Computed values

- CrW3(PO4)6 (space group P1): r2SCAN+U electron DOS mass mde 3.9 mₑ, Nc at room temperature 2e+20 cm⁻³, gap to the next-higher conduction band in the same spin channel 0.07 eV, opposite-spin CB edge relative to the overall CB minimum 0.50 eV, hole effective mass mp* 17 mₑ, m*_DOS,h 6.1 mₑ
- Yb3H8 (space group P-31m): HSE06 maximum magnitude of the atomic-sphere moment μ(Yb) 0.97 μB
- Ti2MoC2 (space group C2/m): r2SCAN real part of the dielectric constant at a wavelength of 633 nm 0.79, dielectric loss factor ε″ at 633 nm wavelength 19
- Rh4Ir2Pt3 (space group C2/m): r2SCAN average Bader volume of Rh 13.4 Å^3, average Bader volume of Ir 14.7 Å^3, average Bader volume of Pt 15.3 Å^3
- Fe6Ti4O15 (space group P-1): r2SCAN+U shifted to the HSE06 gap refractive index at 589 nm in a direction 30° from the a axis 2.30, RI at 589 nm (close to the ab-plane normal) 2.41, principal refractive index at 589 nm (53° from b) 2.52
- Ca3Fe3SbSi2O14 (space group P321): r2SCAN+U Vzz at the Sb nucleus -3.57 ×10²¹ V/m², electric field gradient asymmetry η at the antimony nucleus 0.03, abs(CQ) for Sb 46.9 MHz, highest NQR transition frequency for Sb 14.1 MHz, Vzz at the Si nucleus -3.06 ×10²¹ V/m², electric field gradient asymmetry η at the silicon nucleus 0.00
- LaBiO3 (space group C2/c): r2SCAN effective hole mass 8° away from the [101] direction 3.3 mₑ, effective hole mass 10° away from the [10−1] direction 8.2 mₑ, b-axis hole effective mass 10 mₑ
- MnRh4Al3 (space group Pmmm): r2SCAN interband part of Im ε(ω) at a photon energy of 0.5 eV 35, interband part of Im ε(ω) at a photon energy of 0.75 eV 33, interband part of Im ε(ω) at a photon energy of 1 eV 29, interband part of Im ε(ω) at a photon energy of 1.25 eV 25, interband part of Im ε(ω) at a photon energy of 1.5 eV 22, interband part of Im ε(ω) at a photon energy of 2 eV 19
- Hf3TiN (space group Pm-3m): r2SCAN abs(m_spin) on Ti (SOC) 0.91 μB
- BaPd4Al8 (space group I4/mmm): r2SCAN unscreened Drude plasma energy 4.27 eV, minimum unscreened plasma energy over polarizations 3.63 eV, ħω of the lowest plasmon 14.86 eV, −ε1/ε2 at 633 nm 0.05, solar absorptance of an opaque sample 40 %, luminous transmittance of a 10 nm thick film 25 %
- TaNb2In (space group P4/mmm): r2SCAN ωp 3.55 eV, r.m.s. Fermi speed 4.22 ×10⁵ m/s, ρλ 18.1 ×10⁻¹⁶ Ω m², minimum plasma frequency 3.13 eV, ωp,max 4.26 eV, ρ0λ along the best axis 12.4 ×10⁻¹⁶ Ω m²
- Ag5(PO4)Se (space group P4/nmm): r2SCAN average net Bader charge per Ag atom 0.49 e, average net Bader charge per P atom 3.84 e, average net Bader charge per O atom -1.47 e, average net Bader charge per Se atom -0.42 e
- CaPd2Zn (space group R-3m): r2SCAN compression modulus 57 GPa
- Hf2Zr6Co3Au (space group C222): r2SCAN average net Bader charge per Hf atom 0.77 e, average net Bader charge per Zr atom 0.91 e, average net Bader charge per Co atom -1.64 e, average net Bader charge per Au atom -2.06 e
- RbKTcF6 (space group P-31c): r2SCAN shifted to the HSE06 gap static index of refraction (electronic only) 1.49, high-frequency relative permittivity 2.21, index of refraction at 589 nm 1.50, double refraction at long wavelengths 0.016, birefringence at 589 nm 0.017, reciprocal dispersive power 62
- NaTl3Cu4Te2O12 (space group C2/m): r2SCAN bandgap pressure coefficient αP 3.8 meV/GPa, computed dE_g/d ln V -0.24 eV, computed hydrostatic deformation potential of the lowest direct gap (dE/d ln V) -0.37 eV, d ln μ/d ln V of the magnetic moment μ -0.01, bulk modulus of elasticity 63.9 GPa
- YIrGa (space group Pnma): r2SCAN average Bader volume of Y 14.9 Å^3, average Bader volume of Ir 26.3 Å^3, average Bader volume of Ga 15.7 Å^3
- TiPt5As (space group P4/mmm): r2SCAN abs(CQ) for As 15.1 MHz, highest NQR transition frequency for As 7.56 MHz
- ScIrSi (space group P-62m): r2SCAN CIELAB lightness 73, a* value 8, b* 5, C* (CIELAB color) 9
- KPrSiS4 (space group P21): r2SCAN+rVV10 K/μ 1.70, P-wave velocity VP 3.87 km/s, transverse sound velocity 2.22 km/s, average sound velocity 2.47 km/s, Debye temperature (ΘD) 251 K, κ_min 0.54 W/(m K)
- SnNb3S6 (space group P63/mcm): r2SCAN interband part of Im ε(ω) at a photon energy of 0.5 eV 6.6, interband part of Im ε(ω) at a photon energy of 0.75 eV 4.3, interband part of Im ε(ω) at a photon energy of 1 eV 1.5, interband part of Im ε(ω) at a photon energy of 1.25 eV 0.64, interband part of Im ε(ω) at a photon energy of 1.5 eV 1.1, interband part of Im ε(ω) at a photon energy of 2 eV 8.6
- Fe4Rh5 (space group I4/mmm): r2SCAN magnetization 1.47 T, spin polarization at the Fermi level 25 %
- NaSc2I6 (space group P-31c): r2SCAN+rVV10 average net Bader charge per Na atom 0.86 e, average net Bader charge per Sc atom 1.64 e, average net Bader charge per I atom -0.69 e
- LaRh2GeN (space group Cmcm): r2SCAN elastic modulus c44 47.5 GPa, elastic modulus c55 81.0 GPa, elastic modulus c66 62.6 GPa